crystal	space group	case	functional	remark	result
GeS2	I-42d	Sb substituting for Ge, 1 in 16	mBJ	-	net spin moment of the cell 1 μB; largest spin moment on one atom 0.169 μB
Cd3ZnS3Te	P3m1	Ga substituting for Zn, 1 in 4	HSEsol	doubtful	net spin moment of the cell 0.500 μB; largest spin moment on one atom 0.163 μB
CaGeO$_{3}$ wollastonite	-	Mn on the Ge site (MnGe) (site 2 of 3), 1 in 6	revTPSS	-	net spin moment of the cell 3 μB; largest spin moment on one atom 2.543 μB
ilmenite-type O$_{3}$TiZn	-	Y on the Ti site (YTi), 1 in 8	DFT (PBEsol)	doubtful	net spin moment of the cell 0.445 μB; largest spin moment on one atom 0.028 μB
CuGeS$_{7}$Y$_{3}$	P6$_{3}$, No. 173	As on the S site (AsS) (site 3 of 3), 1 in 14	r2SCAN+D3(BJ)-ATM	-	net spin moment of the cell 1 μB; largest spin moment on one atom 0.262 μB
Al$_{2}$AsBP$_{2}$	P3m1, No. 156	Si on the As site (SiAs) (next to 4 Al), 1 in 8	r2SCAN meta-GGA	doubtful: the moment doesn't fit the electron count, so bands are partly filled on this k-mesh	net spin moment of the cell 0.556 μB; largest spin moment on one atom 0.141 μB
CuNiTiW	P4mm, No. 99	Fe on the Cu site (FeCu), 1 in 8	r2SCAN meta-GGA	doubtful	net spin moment of the cell 7.202 μB
AuBr$_{3}$Rb$_{4}$	Cmmm, No. 65	neutral Br vacancy (VBr) (site 1 of 2), 32-atom cell	DFT-LDA	doubtful	net spin moment of the cell 0.044 μB; largest spin moment on one atom 0.006 μB
AlCoMn$_{2}$	F$\bar{4}$3m, No. 216	Zn on the Al site (ZnAl), 25% Zn	vdW-DF-cx	doubtful: the moment doesn't fit the electron count, so bands are partly filled on this k-mesh	net spin moment of the cell 28.87 μB; largest spin moment on one atom 3.239 μB
ScNbO4	Pnc2	Ge substituting for Nb, 1 in 8	vdW-DF-cx	-	net spin moment of the cell 0.999 μB; largest spin moment on one atom 0.193 μB
Ba3W2O9	R-3c	Rb substituting for Ba, 1 in 6	DFT (PBEsol)	-	net spin moment of the cell 1 μB; largest spin moment on one atom 0.238 μB
CsP$_{2}$S$_{7}$V	C2, No. 5	neutral S vacancy (Vac$_\text{S}$) (site 4 of 4), 33-atom cell	r2SCAN meta-GGA	-	net spin moment of the cell 6 μB; largest spin moment on one atom 1.801 μB
BaO$_{9}$Pb$_{2}$Ti$_{3}$	Pm, No. 6	neutral O vacancy (VO) (site 4 of 9), 30-atom cell	r2SCAN-L	doubtful: the moment doesn't fit the electron count, so bands are partly filled on this k-mesh	net spin moment of the cell 0.657 μB; largest spin moment on one atom 0.106 μB
Al$_{3}$GaMg$_{2}$O$_{8}$	R3m, No. 160	neutral Mg vacancy (VMg) (6-fold site), 56-atom cell	DFT (PBEsol)	-	net spin moment of the cell 2 μB; largest spin moment on one atom 0.349 μB
MgV2O5	Cmcm	W substituting for V, 1 in 12	r2SCAN+D3(BJ)	-	net spin moment of the cell 11 μB; largest spin moment on one atom 0.871 μB
cubic spinel Ga$_{2}$O$_{4}$Zn	-	Re on the Ga site (ReGa), 25% Re	DFT-LDA	doubtful: the moment doesn't fit the electron count, so bands are partly filled on this k-mesh	net spin moment of the cell 2.139 μB; largest spin moment on one atom 1.399 μB
Co$_{3}$Ir$_{3}$Ru	P6$_{3}$/m, No. 176	neutral Ir vacancy (VIr), 28-atom cell	HSE06 hybrid DFT	doubtful	net spin moment of the cell 37.29 μB
As$_{4}$GaIn$_{7}$P$_{4}$	R3m, No. 160	neutral P vacancy (VP) (site 1 of 4), 48-atom cell	DFT (PBEsol)	doubtful: the moment doesn't fit the electron count, so bands are partly filled on this k-mesh	net spin moment of the cell 0.631 μB; largest spin moment on one atom 0.053 μB
Cs$_{2}$O$_{13}$V$_{5}$	I4mm, No. 107	neutral O vacancy (Vac$_\text{O}$) (site 3 of 4), 40-atom cell	r2SCAN+rVV10	-	net spin moment of the cell 4 μB; largest spin moment on one atom 1.290 μB
thortveitite-type Ge$_{2}$O$_{7}$Sc$_{2}$	-	vanadium on the Ge site, 1 in 6	r2SCAN meta-GGA	-	net spin moment of the cell 1 μB; largest spin moment on one atom 0.777 μB
ordered Hf$_{0.25}$Zr$_{0.75}$O$_{2}$	C222, No. 21	Y on the Zr site (YZr) (site 1 of 2), 1 in 12	r2SCAN meta-GGA	-	net spin moment of the cell 1 μB; largest spin moment on one atom 0.102 μB
Si2CN4	Aea2	Rh substituting for Si, 25% Rh	WC	-	net spin moment of the cell 0.998 μB; largest spin moment on one atom 0.367 μB
LaNbO4	I41/a	Hf substituting for Nb, 12.5% Hf	r2SCAN+D3(BJ)	-	net spin moment of the cell 1 μB; largest spin moment on one atom 0.119 μB
β-cristobalite O$_{2}$Si	I$\bar{4}$2d, No. 122	Bi on the Si site (BiSi), 25% Bi	DFT-LDA	-	net spin moment of the cell 1 μB; largest spin moment on one atom 0.247 μB